Calculated properties

the (112) YLa$_{31}$CTe$_{23}$ surface (space group P1, triclinic) was studied in r2SCAN+rVV10 (remark: perhaps lowered by a distortion), where its surface energy per unit area equals 0.89 J m-2. the (1$\bar{1}$0) Ta$_{7}$AuBiLa$_{7}$O$_{32}$ surface (space group P1, triclinic) was studied in r2SCAN meta-GGA (remark: may be polar), where its surface energy per unit area equals 1.17 J m-2. the (42$\bar{1}$) Al$_{18}$Zn$_{7}$Mo$_{9}$MgGe surface (space group P1, triclinic) was studied in r2SCAN meta-GGA, where its surface energy per unit area equals 1.73 J m-2. The (01-15) surface of LiNbO3-type ZnSnO3 (space group R3c) was studied in r2SCAN meta-GGA (remark: may be polar), where its surface energy per unit area equals 1.65 J m-2. Within r2SCAN meta-GGA, the (100) Ba$_{4}$O$_{7}$ surface (space group P4mm, tetragonal) is found to have a surface energy per unit area of 0.47 J m-2. Within r2SCAN meta-GGA, the (011) TiAlLaSrO$_{6}$ surface (space group Pmmm, orthorhombic) (remark: may be polar) is found to have a surface energy per unit area of 2.79 J m-2. Within r2SCAN meta-GGA, the (001) Sn$_{2}$HfO$_{6}$ surface (space group Pmmm, orthorhombic) is found to have a surface energy per unit area of 1.35 J m-2. the (0001) SnGe$_{2}$ surface (space group P$\bar{3}$m1, trigonal) was studied in r2SCAN meta-GGA, where its surface energy per unit area equals 0.89 J m-2.